r2SCAN+D3(BJ) run on Bi3SbSe3Te3 (space group Cm) finished: mean distance from Sb to its 6 nearest neighbours = 3.004 Å, mean distance from Bi to its 6 nearest neighbours = 3.057 Å
LDA run on CoZnOS (space group P3m1) finished: density of states within about 0.2 eV of the Fermi level = 0.829 states/eV per atom, mean Fermi velocity = 1.339 10⁵ m/s, spin polarisation near the Fermi level = -86.37 %, largest spin moment on one atom = 2.407 μB